Computed values

r2SCAN gives the Mössbauer hyperfine parameters of 237Np in monoclinic Np2BrCl5 (space group Pm) a mean isomer shift δ with respect to NpAl2 of 34 mm/s.